First-principles data

| formula | symmetry | system | functional | remark | result |
|---|---|---|---|---|---|
| InGa2B2P5 | R3m | As atom occupying a P lattice site (site 5 of 5), substituted fraction x = 1/15 | PET-OMAD-S (machine-learned potential) | - | substitution energy 0.58 eV |
| NaHgPbSb (sodium mercury lead antimonide) | F-43m | Sn atom occupying a Sb lattice site, substituted fraction x = 1/8 | HSE06 hybrid DFT | - | calculated ε(lowest unoccupied) − ε(highest occupied) 0.000 eV |
| Sc5RuAu4 intermetallic | P4/mmm | - | SOGGA | doubtful: it includes the strain energy of another functional's geometry | E_f -0.74 eV/atom |
| Ta6Mo5Co intermetallic | Immm | - | DFT (PBEsol) | - | bulk modulus K 244 GPa |
| BaCoP2O7 | P-1 | - | N12 | - | largest on-site spin moment 2.555 μ_B |
| Sn2Ge4Te3S3 | Pm | - | vdW-DF-cx | doubtful: it includes the strain energy of another functional's geometry | SnGe2Te3–SnGe2S3 mixing energy (P21/m endmembers as reference) 14.95 meV/atom |
| HfZrSn2S8 | P2/m | neutral Cu interstitial, 24-atom cell, from the pure elements | vdW-DF-C09 | doubtful: it includes the strain energy of another functional's geometry | formation energy -0.53 eV |
| BZrN2Cl | I-4m2 | O atom occupying a N lattice site, substituted fraction x = 1/10 | r2SCAN meta-GGA | - | length of lattice vector a 3.980 angstrom; c lattice constant 8.792 angstrom; average distance from the dopant atom to the nearest neighboring atom 1.301 angstrom; lattice volume change on a per-atom basis 1.030 % |
| Y3AlO6 | R-3 | neutral O vacancy (next to 1 Al), 40-atom cell | r2SCAN meta-GGA | - | maximum change in position of a host atom 0.040 angstrom |
| In3AlAs2Sb2 | Amm2 | neutral interstitial F, 32 atoms per supercell | TM | - | calculated ε(lowest unoccupied) − ε(highest occupied) 0.000 eV |
| KBi2SbO6 | R3 | P atom occupying a Sb lattice site, substituted fraction x = 1/4 | DFT-LDA | doubtful: the cells may differ in a second way, such as a distortion that only some of them made, so their differences needn't come from the stated change | calculated maximum gap around the Fermi energy 2.738 eV; calculated ε(lowest unoccupied) − ε(highest occupied) 2.738 eV |
| RbTlC2O6 | R-3 | neutral vacancy on the Tl sublattice, 40 atoms per supercell | DFT-LDA | - | calculated maximum gap around the Fermi energy 1.867 eV; calculated ε(lowest unoccupied) − ε(highest occupied) 0.000 eV |